According to r2SCAN, 3C-SiC:Mn (F-43m, [Mn] = 1.5×10²¹ cm⁻³, 3.12% of Si sites) (periodic neutral impurities, r2SCAN lattice of the undoped host, spin-orbit coupling neglected) (remark: not checked against measurements) has a change in VBM energy due to doping, with the host atom cores as reference of -0.150 eV, a band-unfolding weight of the VBM state of 82 %, a percentage contribution of manganese to the valence band maximum (VBM) of 3.2 % and a minority-minus-majority spin splitting of the valence band maximum (VBM) of 0.065 eV.
At the TASK on r2SCAN geometries level, cubic SrTiO3 (Pm-3m) doped with Ce on 6.25% of the Ti sites (1.0×10²¹ cm⁻³) (periodic neutral impurities, r2SCAN lattice of the undoped host, spin-orbit coupling neglected) (remark: not checked against measurements; forms that distort the whole host were lower) shows a change in VBM energy due to doping, with the host atom cores as reference of -0.030 eV, a band-unfolding weight of the VBM state of 99 %, a percentage contribution of cerium to the valence band maximum (VBM) of 0.0 %, a conduction-band shift ΔEc relative to the undoped crystal, aligned at the host cores of 0.067 eV, an unfolded weight at the conduction band edge Ec of 74 % and a Ce-projected weight of the conduction-band edge of 0.1 %.
At the TASK on r2SCAN geometries level, AlP (F-43m) with Zn on 3.12% of the Al sites (7.6×10²⁰ cm⁻³) (periodic array of neutral dopants, at the undoped r2SCAN lattice, no spin-orbit coupling) (remark: not checked against measurements) shows a change in VBM energy due to doping, with the host atom cores as reference of 0.137 eV, a band-unfolding weight of the VBM state of 89 %, a percentage contribution of zinc to the valence band maximum (VBM) of 4.3 %, a conduction-band shift ΔEc relative to the undoped crystal, aligned at the host cores of 0.075 eV, an unfolded weight at the conduction band edge Ec of 99 % and a Zn-projected weight of the conduction-band edge of 1.2 %.
At the r2SCAN level, InSb (F-43m) with Zn on 3.12% of the In sites (4.5×10²⁰ cm⁻³) (periodic array of neutral dopants, at the undoped r2SCAN+rVV10 lattice, no spin-orbit coupling) (remark: not checked against measurements) shows a change in VBM energy due to doping, with the host atom cores as reference of 0.044 eV, a band-unfolding weight of the VBM state of 99 %, a percentage contribution of zinc to the valence band maximum (VBM) of 0.8 %, a conduction-band shift ΔEc relative to the undoped crystal, aligned at the host cores of 0.046 eV, an unfolded weight at the conduction band edge Ec of 100 % and a Zn-projected weight of the conduction-band edge of 1.1 %.
According to TASK on r2SCAN+rVV10 geometries, 2H-MoS2 (space group P63/mmc) with Ta replacing 3.12% of the Mo atoms (5.8×10²⁰ cm⁻³) (neutral dopants periodically arranged in the layered bulk, cell fixed to the undoped r2SCAN+rVV10 one, spin-orbit interaction omitted) (remark: not checked against measurements) has a change in VBM energy due to doping, with the host atom cores as reference of 0.067 eV, a band-unfolding weight of the VBM state of 96 %, a percentage contribution of tantalum to the valence band maximum (VBM) of 2.2 %, a conduction-band shift ΔEc relative to the undoped crystal, aligned at the host cores of 0.023 eV, an unfolded weight at the conduction band edge Ec of 96 % and a Ta-projected weight of the conduction-band edge of 0.2 %.
At the LAK on r2SCAN geometries level, Tl-doped Si3Ge (P-4m2, 1.5×10²¹ cm⁻³, 12.5% of Ge sites substituted) (ordered alloy, periodic dopants in charge state q = 0, undoped lattice parameters from r2SCAN, w/o SOC) (remark: not checked against measurements) shows a change in VBM energy due to doping, with the host atom cores as reference of 0.381 eV, a band-unfolding weight of the VBM state of 79 %, a percentage contribution of thallium to the valence band maximum (VBM) of 12 %, a conduction-band shift ΔEc relative to the undoped crystal, aligned at the host cores of 0.058 eV, an unfolded weight at the conduction band edge Ec of 95 % and a Tl-projected weight of the conduction-band edge of 6.8 %.
At the LAK on r2SCAN geometries level, F-43m InSb containing 2.3×10²⁰ cm⁻³ of C_In defects (1.56% of In sites) (without spin-orbit coupling, r2SCAN+rVV10 cell size and shape kept as before doping, periodically spaced neutral dopants) (remark: not checked against measurements) shows a change in VBM energy due to doping, with the host atom cores as reference of -0.012 eV, a band-unfolding weight of the VBM state of 97 % and a percentage contribution of carbon to the valence band maximum (VBM) of 0.2 %.
At the TASK on r2SCAN geometries level, In2O3 (Ia-3) with Se on 2.08% of the O sites (9.5×10²⁰ cm⁻³) (periodic array of neutral dopants, at the undoped r2SCAN lattice, no spin-orbit coupling) (remark: not checked against measurements) shows a change in VBM energy due to doping, with the host atom cores as reference of -0.021 eV, a band-unfolding weight of the VBM state of 91 %, a percentage contribution of selenium to the valence band maximum (VBM) of 0.7 %, a conduction-band shift ΔEc relative to the undoped crystal, aligned at the host cores of 0.068 eV, an unfolded weight at the conduction band edge Ec of 97 % and a Se-projected weight of the conduction-band edge of 1.3 %.
At the LAK on r2SCAN geometries level, MgZnO2 (Pmc2₁) with 1.56% H on the O site, 6.6×10²⁰ H atoms/cm³ (ordered alloy, periodic array of neutral dopants, site beside 2 Mg and 2 Zn, at the undoped r2SCAN lattice, site symmetry m, no spin-orbit coupling) (remark: not checked against measurements; another form is close in energy, and other methods may prefer it) shows a change in VBM energy due to doping, with the host atom cores as reference of -0.014 eV, a band-unfolding weight of the VBM state of 92 %, a percentage contribution of hydrogen to the valence band maximum (VBM) of 0.0 %, a conduction-band shift ΔEc relative to the undoped crystal, aligned at the host cores of 0.086 eV, an unfolded weight at the conduction band edge Ec of 98 % and a H-projected weight of the conduction-band edge of 1.3 %.
According to LAK on r2SCAN geometries, InAlP2 (P-4m2) with Mg on 3.12% of the Al sites (3.4×10²⁰ cm⁻³) (ordered alloy, periodic array of neutral dopants, at the undoped r2SCAN lattice, no spin-orbit coupling) (remark: not checked against measurements) has a change in VBM energy due to doping, with the host atom cores as reference of 0.038 eV, a band-unfolding weight of the VBM state of 96 %, a percentage contribution of magnesium to the valence band maximum (VBM) of 0.2 %, a conduction-band shift ΔEc relative to the undoped crystal, aligned at the host cores of 0.024 eV, an unfolded weight at the conduction band edge Ec of 99 % and a Mg-projected weight of the conduction-band edge of 0.1 %.
At the LAK on r2SCAN geometries level, InAlP2 in the P-4m2 structure with 3.12% substitution of In by Be (3.4×10²⁰ cm⁻³) (ordered alloy, periodic dopants in charge state q = 0, undoped lattice parameters from r2SCAN, w/o SOC) (remark: not checked against measurements) shows a change in VBM energy due to doping, with the host atom cores as reference of 0.031 eV, a band-unfolding weight of the VBM state of 98 %, a percentage contribution of beryllium to the valence band maximum (VBM) of 0.4 %, a conduction-band shift ΔEc relative to the undoped crystal, aligned at the host cores of 0.032 eV, an unfolded weight at the conduction band edge Ec of 99 % and a Be-projected weight of the conduction-band edge of 0.5 %.
According to LAK on r2SCAN geometries, F-43m GaAs containing 6.9×10²⁰ cm⁻³ of Zr_Ga defects (3.12% of Ga sites) (periodic neutral impurities, r2SCAN lattice of the undoped host, spin-orbit coupling neglected) (remark: not checked against measurements) has a change in VBM energy due to doping, with the host atom cores as reference of -0.102 eV, a band-unfolding weight of the VBM state of 95 %, a percentage contribution of zirconium to the valence band maximum (VBM) of 2.8 %, a minority-minus-majority spin splitting of the valence band maximum (VBM) of 0.008 eV, a conduction-band shift ΔEc relative to the undoped crystal, aligned at the host cores of 0.026 eV and an unfolded weight at the conduction band edge Ec of 88 %.